DFT results

At the RPBE level, scheelite-type strontium molybdate(VI) (remark: the highest polar mode's) shows a Γ-point TO mode frequency of 775 cm⁻¹.

Experiment gives YbTe (Fm-3m) a zone-centre TO phonon of 98 cm⁻¹ (IR). According to r2SCAN0, YbTe in Fm-3m has a Γ-point TO mode frequency of 106 cm⁻¹.

According to HSEsol, cubic strontium titanium oxide (remark: the highest polar mode's) has a Γ-point TO mode frequency of 554 cm⁻¹.

According to BEEF-vdW, perovskite potassium magnesium trifluoride in Pm-3m (remark: the highest polar mode's) has a Γ-point TO mode frequency of 409 cm⁻¹.